[DFT-LDA] ZrTiSnSe6 (Cm), sheet, 1 layer: valence band maximum below the vacuum level = 5.72 eV
[optB88-vdW] (1 1 0)-oriented ScAuGe surface (F-43m), 4.4 Å film: valence band maximum below the vacuum level = 4.08 eV
[GGA-PBEsol] ordered AlSe0.5S0.5 (R3m), two-dimensional structure, 1 layer (remark: doubtful): valence band maximum below the vacuum level = 6.04 eV
[GGA-PBE] (1 1 0)-oriented AlN surface (F-43m), 4.7 Å film: valence band maximum below the vacuum level = 5.17 eV [expt.: AlN (P63mc): ionisation energy = 9.5 eV (air-exposed epitaxial film, unchanged after sputter and anneal, synchrotron ARUPS)]
[HSE06@PBE] matlockite-type CaHBr, two-dimensional structure, 1 layer: valence band maximum below the vacuum level = 7.45 eV
[r²SCAN] GeCrTe3, vanadium on the Cr site in a sheet, 25% V: valence band maximum below the vacuum level = 5.22 eV
[GGA-PBE] AlBN2, thin film exposing the (11-20) face, about 7 Å thick, with Sb for the outermost N: valence band maximum below the vacuum level = 4.93 eV
[revPBE+D3(BJ)] 6H-CdI2 (P-3m1), two-dimensional structure, 4 layers: valence band maximum below the vacuum level = 6.24 eV
[GGA-PBE] (0 1 0)-oriented In5GaAs6 surface (Cm), 19.5 Å film: valence band maximum below the vacuum level = 4.78 eV
[DFT-LDA] Si3Ge2Sn (P3m1), (11-20) surface, 4.0 Å film, hydrogen-capped: valence band maximum below the vacuum level = 5.07 eV
[r²SCAN] (11-20)-oriented delafossite CuRhO2 surface, 6.1 Å film: valence band maximum below the vacuum level = 4.64 eV
[DFT-LDA] ordered GeS0.5Se0.5, two-dimensional structure: valence band maximum below the vacuum level = 4.58 eV
[GGA-PBEsol] vacancy-ordered double perovskite Cs2TeCl6 (Fm-3m), (111) surface, 18.1 Å film: valence band maximum below the vacuum level = 6.06 eV
[r²SCAN] (11-20)-oriented ZnInAlO4 surface (R3m), 8.2 Å film: valence band maximum below the vacuum level = 6.23 eV
[GGA-PBE] Cs4RbF5 (C2/m), (010) surface, 4.3 Å film: valence band maximum below the vacuum level = 5.34 eV
[r²SCAN+D3(BJ)] NbSeSBr2 (C2/m), two-dimensional structure, 2 layers: valence band maximum below the vacuum level = 5.72 eV